orthorhombic Hf3AlN (hafnium aluminum nitride) (Cmcm) was studied in r2SCAN+rVV10, where its resistivity times mean free path equals 15.5 10⁻¹⁶ Ω m², its resistivity times mean free path, along the best axis equals 8.2 10⁻¹⁶ Ω m², its resistivity times mean free path, along the worst axis equals 56.5 10⁻¹⁶ Ω m² and its spin polarisation of the current, negative for the minority spin equals 0.00 %. tetragonal Zn3BeS4 (zinc beryllium sulfide) (I-42m) (temperature: 300) was studied in Boltzmann equation in PET-MAD, on a structure that the potential relaxed and DFT didn't, where its mean lattice thermal conductivity at 300 K by the Boltzmann equation in a learned potential equals 18.55 W/(m K), its lattice thermal conductivity in its best direction at 300 K by the Boltzmann equation in a learned potential equals 19.07 W/(m K), its lattice thermal conductivity in its worst direction at 300 K by the Boltzmann equation in a learned potential equals 17.51 W/(m K), its ratio of the best direction's lattice thermal conductivity to the worst's at 300 K by the Boltzmann equation in a learned potential equals 1.09, its mean lattice thermal conductivity with one isotope of each element at 300 K by the Boltzmann equation in a learned potential equals 19.90 W/(m K) and its mean width of the phonons, as a share of their frequency, at 300 K by the Boltzmann equation in a learned potential equals 0.69 %. Within r2SCAN, tetragonal Hf-W compound HfW7 (P4/mmm) is found to have an energy of formation of 0.01 eV per atom. XA-type Co2FeAl was studied in r2SCAN, where its volume equals 11.6 Å³ per atom. Within r2SCAN, trigonal LiCu2Se2 (lithium copper selenide) (P-3m1) is found to have a volume of 17.5 Å³ per atom. orthorhombic Cd2ZnSe3 (cadmium zinc selenide) (Imm2) was studied in HSE06, with r2SCAN's spin-orbit correction, where its theoretical band gap in the photodiode equals 1.61 eV. monoclinic Cu2 Ge1 Se2 Te2 Zn1 (C2) was studied in r2SCAN+rVV10, where its lattice thermal conductivity in its best direction at 300 K by the Boltzmann equation in r2SCAN equals 7.35 W/(m K). Within HSE06, orthorhombic Ag3 As1 S4 (Pmn21) is found to have a theoretical least direct gap of 1.73 eV. Within r2SCAN with the coupling to phonons, BaPd2In3 (P6/mmm) (spin-orbit: if heavy) is found to have a Sommerfeld coefficient γ in r2SCAN, with any correction for spin-orbit coupling of 14.77 mJ/(mol K²). rhombohedral Li-Pb compound Li8Pb3 (R-3m) was studied in r2SCAN+rVV10, where its mean ε2 of the transitions between bands from 800 to 2500 nm equals 22.9, its mean absorption of a small sphere in water from 700 to 1350 nm equals 10.5 μm² per μm³ and its mean absorption of a small sphere in water from 400 to 700 nm equals 14.1 μm² per μm³. Within r2SCAN+U, monoclinic Li4Mo3O8 (lithium molybdenum oxide) (C2) is found to have a largest atomic moment of 1.06 μB and a magnetisation of 0.00 T. monoclinic As2 B3 Li3 O9 (P21/c) was studied in HSE06, on the structure from r2SCANh, where its electronic permittivity in HSE06 equals 3.06. The (113) surface of monoclinic O14 P2 Sr2 Te2 Zn3 (P21/c) was studied in r2SCAN (remark: perhaps lowered by a distortion), where its surface energy equals 0.82 J/m². Within r2SCAN+rVV10, Hg4TeSe3 (Pmn21) is found to have a transmittance of daylight through a film 10 nm thick of 51 %, a plasmonic quality −ε1/ε2 at 633 nm of 0.00, a reflectance at 633 nm of 31 % and a contrast of the reflectance between polarisations at 633 nm of 4 points. Within r2SCAN, the (011) surface of LiCaTa2O6F (Imma) is found to have a surface energy of 1.15 J/m². Within r2SCAN+rVV10, the (010) surface of orthorhombic KZnScTe3 (potassium zinc scandium telluride) (Cmcm) is found to have a surface energy of 0.31 J/m². monoclinic RbHfF5 (rubidium hafnium fluoride) (P21/c) was studied in r2SCAN+rVV10, where its bulk modulus equals 59 GPa. tetragonal PtInGe (platinum indium germanide) (P4/nmm) was studied in r2SCAN, where its energy of formation equals -0.45 eV per atom. Within r2SCAN+rVV10, with independent particles, PbSe2 (I4/mcm) is found to have a film's extinction coefficient k at 193 nm of 1.96, a film's refractive index n at 193 nm of 1.17 and a thickness for an optical density of 3 at 193 nm of 57 nm. cubic Ge3 Mg2 O8 (P4332) was studied in r2SCAN, where its density equals 4.67 g/cm³, its energy above competing phases equals 47 meV/atom and its cohesive energy equals 5.09 eV/atom. Within r2SCAN+rVV10, orthorhombic AgHg2GaS4 (silver mercury gallium sulfide) (Pmn21) is found to have a shear modulus of 16 GPa and a Young's modulus of 44 GPa. Within r2SCAN, tetragonal Ti10HgPbSb4 (titanium mercury lead antimonide) (I422) is found to have a width of the hyperbolic range of photon energy of 0.00 eV, a chroma C* of 2, a lightness L* of 71.6, a redness a* of 1, a yellowness b* of 2 and a least plasma energy over polarisations of 1.16 eV. Within r2SCAN+U, BaSrCu4V4O16 (I-42d) is found to have an energy of formation of -2.13 eV per atom. Within r2SCAN+rVV10, harmonic, rhombohedral Y4N3 (yttrium nitride) (R-3m) is found to have a lowest phonon among the waves that double the cell (negative if imaginary) by r2SCAN of 27 cm⁻¹, a highest phonon at Γ without the LO shift by r2SCAN of 495 cm⁻¹, a lowest optical phonon at Γ (negative if imaginary) by r2SCAN of 79 cm⁻¹, a mean phonon frequency by r2SCAN of 276 cm⁻¹, a zero-point energy by r2SCAN of 51.3 meV per atom and a ratio of the lowest phonon gap's upper edge to its lower (1 if there is no gap) by r2SCAN of 1.07.